Simulation summary

| Compound | Space group | Theory | E_f [eV atom⁻¹] |
|---|---|---|---|
| SrCuInSe3 | Cmcm | DFT (PBEsol) | -0.89 |